Calculated properties

We ran r2SCAN on an O atom (neighbours Ga at 1.94 Å (which has 4 O), Zn at 2.03 Å (5 O), Ga at 2.04 Å (5 O), Zn at 2.07 Å (4 O); 2.33 Å from the defect) at interstitial H (charge 0; as H on metal; nearest metals Zn at 1.7 Å, In at 2.1 Å, Ga at 2.7 Å, Zn at 2.8 Å and Ga at 3.0 Å) in amorphous InGaZnO4 quenched at 270 K/ps (remark: a learned potential made the glass; the structure isn't a minimum in HSE06; this form is never the stable one in HSE06) and found that its N_s↑ − N_s↓ in the atom's PAW sphere is 0.004 electrons and its on-site p spin magnetisation within the PAW radius is 0.113 electrons.